crystal, space group, theory, Ru-site bond length averaged over the 8 nearest neighbours [angstrom]
Ru₃Co₂Al₅, "C2/m, #12", GGA-PBE, 2.559